Formula; Case; Theory; Remark; Thermochemical onset at 0 K [eV]
dissociative (e,2e) reaction of gas-phase V(O)H2 leading to neutral V(O)H and the H⁺ ion; -; CCSD(T)//ωB97X-D3(BJ); "not checked against measurements; some of this molecule's thresholds have a large triples correction"; 16.16
gas-phase dissociative ionization e⁻ + ZnEt(nBu) → ZnEt + nBu⁺ (rearranged) + 2 e⁻; -; ωB97M-V//ωB97X-D3(BJ); not checked against measurements; 9.83
gas-phase reaction e + RhHCl2 → RhHCl⁺ + Cl + 2e with rearrangement of the fragment ion; -; B2GP-PLYP-D3(BJ)//ωB97X-D3(BJ); "not checked against measurements; a ground state's spin is unsure"; 10.81
dissociative ionization of gaseous XeF by electron impact to form Xe⁺ + F + 2 e⁻; -; r²SCAN-D4//ωB97X-D3(BJ); not checked against measurements; 12.57
gas-phase dissociative electron attachment e⁻ + IrH(chd) → Ir(chd)⁻ + H; chd: 1,3-cyclohexadiene; B2GP-PLYP-D3(BJ)//ωB97X-D3(BJ); not checked against measurements; 3.08
gas-phase ion-pair formation e⁻ + B(vinyl)Cl2 → B(vinyl)Cl⁺ + Cl⁻ + e⁻; -; CCSD(T)//ωB97X-D3(BJ); not checked against measurements; 8.36
O-atom loss on electron ionization of gaseous CrOCl4 (products: CrCl4⁺ + O + 2 e⁻); -; PBE0-D3(BJ)//ωB97X-D3(BJ); not checked against measurements; 12.28
dissociative (e,2e) reaction of gas-phase MoCl4(NH2) leading to neutral MoCl3(NH2) and the Cl⁺ ion; -; r²SCAN-D4//ωB97X-D3(BJ); not checked against measurements; 15.77
the gas-phase dissociative ionization e⁻ + NHCl2 → NHCl⁺ + Cl + 2 e⁻; -; B2GP-PLYP-D3(BJ)//ωB97X-D3(BJ); "not checked against measurements; a ground state's spin is unsure"; 12.32
ion-pair process e⁻ + Sb(SiH3)3 → [Sb(SiH3)2]⁻ + [SiH3]⁺ + e⁻ (gas phase); -; r²SCAN-D4//ωB97X-D3(BJ); not checked against measurements; 8.69
gas-phase ion-pair formation e⁻ + Co(MeCp)(CO) → Co(CO)⁺ + MeCp⁻ + e⁻; -; PBE0-D3(BJ)//ωB97X-D3(BJ); not checked against measurements; 9.01
dissociative electron capture by gaseous Rh(O)H2 to give Rh(O)H⁻ and atomic hydrogen; -; ωB97M-V//ωB97X-D3(BJ); "not checked against measurements; a ground state's spin is unsure"; 0.70
gas-phase dissociative ionization e⁻ + AlH3(PMe3) → AlH2(PMe3) + H⁺ + 2 e⁻; -; CCSD(T)//ωB97X-D3(BJ); not checked against measurements; 17.19
ion-pair production in the gas phase (e + MoH2F3 → MoHF3⁺ + H⁻ + e); -; PBE0-D3(BJ)//ωB97X-D3(BJ); not checked against measurements; 10.62
the gas-phase dissociative electron attachment e⁻ + WFCl3 → WCl3⁻ + F; -; CCSD(T)//ωB97X-D3(BJ); not checked against measurements; 3.15
gas-phase dissociative electron attachment e⁻ + GaMe3(PMe3) → GaMe2(PMe3) + CH3⁻; -; PBE0-D3(BJ)//ωB97X-D3(BJ); not checked against measurements; 3.21